Calculations on one Sc atom on free-standing monolayer 1H-MoSe2 with one Se vacancy in the upper face with RPBE on r2SCAN+rVV10 geometries (remark: the same calculation in r2SCAN+rVV10 missed its lab check) yield an E$_b$ at the lowest-energy site, relative to the free atom (positive = bound) of 4.37 eV, an energy at the penetration transition state, referenced to the free atom of -0.43 eV, a most favorable site energy, adatom on the perfect sheet as reference of -3.07 eV and an energy relative to an adatom on the pristine sheet at the transition state for passing through of 0.87 eV.

Calculations on AlMe2Cl adsorbed on bare hexagonal La2O3(0001) (coverage 0.83 × 10¹⁴ cm⁻², molecular state) with ωB97M-V//r2SCAN+rVV10 (remark: not checked against measurements; counts from the monomer, though the vapour can be largely dimers) yield an electronic adsorption energy ΔE$_{ads}$, exothermic negative of -2.90 eV.